At the PBE+U level, EuNi2Bi2 (space group P4/nmm) shows an E_form of -0.3 eV atom⁻¹.
At the DFT (r2SCAN) level, ordered AgCl0.8Br0.2 (space group I4/mmm) shows an E_form of -0.6 eV atom⁻¹.